Simulation summary

V₂GaC MAX phase, iron replacing vanadium, 1 in every 16 substituted by DFT-r2SCAN → length of lattice vector a 2.920 Å, lattice constant c 12.74 Å, average distance from the impurity site to the 3 nearest atoms 2.024 Å, ΔV_atom/V_atom -0.184 %